DFT results

Compound  Space group  Functional  Remark  Result
SnPbHf$_{2}$O$_{6}$  Amm2  DFT (r2SCAN)  without LO-TO splitting  highest zone-center phonon 744 cm⁻¹
CsAlH4  I-4m2  DFT (PBE)  -  lattice constant a 7.240 Å; density 2.261 g/cm³; mean distance to the nearest neighbour 1.879 Å; shortest distance from Al to another atom 1.640 Å